When a Ga atom (with a share of the trapped electrons; neighbours O at 1.88, 1.91 and 1.92 Å; nearest metal In at 2.65 Å; 3.42 Å from the defect) at interstitial H (charge -1; as a hydroxyl; nearest metals In at 2.4 Å, Ga at 2.4 Å, In at 2.6 Å, In at 2.6 Å and In at 3.1 Å) in amorphous In-Ga-O with In:Ga = 2:1 is calculated with LAK ΔSCF on r2SCAN geometries (remark: not checked against measurements; a learned potential made the glass; metals trap two of the electrons, and in HSE06 such forms are almost never as stable as charge +1; includes a lasting rearrangement of the glass; without the cell's charged background, about 0.2 eV higher per unit of positive charge), the core-level Ga 2p binding-energy shift (relative to its element's mean in the defect-free film) is -0.59 eV.